Simulation summary

| Crystal | Space group | Functional | Calculated band gap [eV] | observed |
|---|---|---|---|---|
| Al1 As4 Ga6 N3 | Imm2, no. 44 | LDA | 0.00 | - |
| Cu2 Nb1 | I4/mmm, no. 139 | r²SCAN | 0.00 | - |
| Bi | I4/mmm | HSE12s | 0.00 | Bi (phase not stated): band gap 0.8 eV (monolayer, planar honeycomb bonded to SiC(0001), topologically nontrivial gap) |
| N6 V1 W5 | P3m1, no. 156 | rVV10 | 0.00 | - |